{"compound": "La₂HfZrGe₂", "space_group": "C2/m, #12", "method": "DFT (r2SCAN)", "cell volume per atom [Å^3/atom]": 25.3}
{"compound": "MoCu₂", "space_group": "P6/mmm, #191", "method": "EAM (force field)", "G_Hill [GPa]": 41.85, "VRH Young's modulus [GPa]": 111.5, "elastic stiffness constant C11 [GPa]": 192.6, "elastic stiffness constant C12 [GPa]": 81.67, "elastic stiffness constant C13 [GPa]": 52.89, "elastic stiffness constant C33 [GPa]": 239.0}